Calculated properties

According to r2SCAN with HSE06 band edges, Zr on Y's site in YBO2Se in Cmc21 (in the growth that favours it most) has a formation energy with Fermi level in mid gap of 0.84 eV. According to r²SCAN, Ta on Hf's site next to Zr on Hf's site in HfO2 in Pca21 has a transition level above valence band (+1/0) of 3.95 eV, a transition level above valence band (0/-1) of 4.29 eV and a transition level above valence band (-1/-3) of 4.45 eV. At the r²SCAN level, the (1 0 1) face of MgZrNi2Bi2 in I-42d, tetragonal (terminated by a half layer of Ni over MgBi) shows a work function of 4.06 eV. According to HSE, the (1 1 -1) face of Ag2InGaTe2Se2 in C2, monoclinic (terminated by Te over In, from the bulk band edges) has an ionization energy of 5.70 eV. At the r²SCAN level, La on Al's site next to interstitial Cu in alpha-Al2O3 in R-3c (remark: the host may rearrange around La_Al–Cu_i(-1)) shows a transition level above valence band (+1/-1) of 6.12 eV. At the HSE level, the (1 0 1) face of Ba3CrO5 in I4/mcm, tetragonal (terminated by a half layer of O over O and Ba, from the bulk band edges) shows an ionization energy of 4.64 eV. According to DD-RSH-CAM, Al on Zn's site in CaZn3O4 in Cm (site 2a at 0.5 0 0.49) has a transition level above valence band (+1/0) of 4.47 eV and a transition level below conduction band (+1/0) of 0.04 eV. At the r2SCAN with HSE06 band edges level, a H interstitial (H_i) in SrGa2O4 in P2_1/c, monoclinic (growth conditions most conducive to defect formation) shows a formation energy with Fermi level at valence band top (charge +1) of -2.19 eV and a formation energy with Fermi level at valence band top (charge -1) of 5.48 eV.